Simulation summary

When Y substituting for Sc (5-fold site) in Sc2Zn2O5 in R3m (1 in 8) is calculated with HSE06, the calculated max. energy gap near E$_F$ is 4.052 eV and the calculated energy separation between the highest filled and lowest empty states is 4.052 eV. We ran r²SCAN+rVV10 on a $\mathrm{Sc_{Ir}}$ center in B2 IrAl in Pm$\bar{3}$m, No. 221 (with 12.5% scandium) and found that its density of states within about 0.4 eV of the Fermi energy is 0.401 states/eV per atom. We ran r2SCAN on tetragonal Nb$_3$Ge$_2$ in P4/mbm, No. 127 and found that its lattice constant a is 6.851 Å, its lattice parameter c is 3.564 Å, its D$_{calc}$ is 8.416 g cm⁻³, its ⟨d$_{NN}$⟩ is 2.613 Å and its shortest interatomic distance d$_{min}$ is 2.572 Å. When the (100) surface plane of triclinic Li$_5$CuO$_4$ in P$\bar{1}$, No. 2 (slab thickness = 13.2 Å) is calculated with HSE06, the surface energy γ is 0.58 J m-2.